compound	space group	case	functional	result
2H-SiC	-	applied [11-20]–[1-100] shear of +4.5%	DFT (r2SCAN)	avg. NN distance rNN 1.868 angstrom; shortest Si–X distance (X in the first shell) 1.868 angstrom; distance from Si to its farthest first-shell neighbor 1.899 angstrom
Ba2CaAl	P4mm	on the lattice of Sr2CaAl	DFT-PBEsol	avg. NN distance rNN 3.403 angstrom; ⟨dNN⟩ (Ba site, 13-fold coordination) 4.010 angstrom
V6CN2	P312, #149	at the lattice parameters of Ta6CN2	DFT (r2SCAN)	avg. NN distance rNN 2.126 angstrom; ⟨dNN⟩ (V site, 3-fold coordination) 2.147 angstrom
Ga2B4As3Bi3	P3m1, #156	at the lattice parameters of Ga2B4As3Sb3	DFT (r2SCAN)	avg. NN distance rNN 2.226 angstrom; average distance from the Bi site to its first coordination shell 2.312 angstrom
Cs2K2ZnAs2	R-3m	on the lattice of Cs2K2ZnSb2	hybrid DFT (HSE06)	avg. NN distance rNN 3.112 angstrom; average distance from the As site to its first coordination shell 2.357 angstrom
B2 NiAl	Pm-3m	+4.5% shear strain between [110] and [001]	DFT (r2SCAN)	avg. NN distance rNN 2.427 angstrom; shortest Ni–X distance (X in the first shell) 2.427 angstrom; distance from Ni to its farthest first-shell neighbor 2.532 angstrom
rhombohedral LaAlO3	R-3c	+2.25% shear strain between [1-100] and [11-20]	DFT (r2SCAN)	avg. NN distance rNN 2.022 angstrom; shortest O–X distance (X in the first shell) 1.892 angstrom; distance from O to its farthest first-shell neighbor 1.914 angstrom
InSb-IV	Cmcm	+2.4% uniaxial strain along [100], other dimensions held	DFT-PBEsol	avg. NN distance rNN 3.002 angstrom; shortest In–X distance (X in the first shell) 3.014 angstrom; distance from In to its farthest first-shell neighbor 3.529 angstrom
Zn4MgS3Te2	Imm2, #44	under uniaxial strain of +2% in the [100] direction, other dimensions fixed	DFT (r2SCAN)	avg. NN distance rNN 2.451 angstrom; shortest Te–X distance (X in the first shell) 2.607 angstrom; distance from Te to its farthest first-shell neighbor 2.751 angstrom
RaCd2Sb2	P-3m1	on the lattice of RaCd2As2	DFT (r2SCAN)	avg. NN distance rNN 2.901 angstrom; ⟨dNN⟩ (Sb site, 4-fold coordination) 2.805 angstrom
Au3RhHf2	P4mm, #99	under uniaxial strain of +1% in the [110] direction, other dimensions fixed	DFT (r2SCAN)	avg. NN distance rNN 2.821 angstrom; shortest Au–X distance (X in the first shell) 2.800 angstrom; distance from Au to its farthest first-shell neighbor 3.028 angstrom
SnScSbTe4	R3m, #160	under uniaxial strain of +2% in the [0001] direction, other dimensions fixed	r2SCAN+rVV10	avg. NN distance rNN 2.986 angstrom; shortest Sc–X distance (X in the first shell) 2.884 angstrom; distance from Sc to its farthest first-shell neighbor 3.054 angstrom
YNiSiN	P4/nmm	on the lattice of LaNiSiN	DFT (r2SCAN)	avg. NN distance rNN 2.059 angstrom; ⟨dNN⟩ (Y site, 5-fold coordination) 2.639 angstrom
Os2SrO6	P-31m, #162	+1.5% (0001) biaxial strain, out-of-plane dimension fixed	DFT (r2SCAN)	avg. NN distance rNN 2.026 angstrom; shortest Os–X distance (X in the first shell) 1.957 angstrom; distance from Os to its farthest first-shell neighbor 1.957 angstrom
Cu3VS3Se	R3m	+1.5% uniaxial strain along [11-20], other dimensions held	DFT (r2SCAN)	avg. NN distance rNN 2.249 angstrom; shortest Cu–X distance (X in the first shell) 2.279 angstrom; distance from Cu to its farthest first-shell neighbor 2.755 angstrom
ZnAu	Pm-3m, #221	at the lattice parameters of AuCu	DFT (r2SCAN)	avg. NN distance rNN 2.661 angstrom; ⟨dNN⟩ (Zn site, 8-fold coordination) 2.661 angstrom